First-principles data

amorphous InGaZnO4 of low density (5.24 g/cm³), In atom (with a share of the trapped electrons; neighbours O at 2.09, 2.10, 2.30 and 2.31 Å; nearest metal In at 2.74 Å; 2.71 Å from the defect) at interstitial H (charge -1; as a hydroxyl; nearest metals Zn at 2.5 Å, In at 2.7 Å, In at 2.7 Å, Zn at 3.1 Å and In at 3.3 Å) / HSE06 ΔSCF on r²SCAN geometries (remark: not checked against measurements; a learned potential made the glass; it may ionize in a larger cell; metals trap two of the electrons, and in HSE06 such forms are almost never as stable as charge +1; includes a lasting rearrangement of the glass; without the cell's charged background, about 0.2 eV higher per unit of positive charge) / ΔBE(In 3d) relative to the In mean in the defect-free film -1.01 eV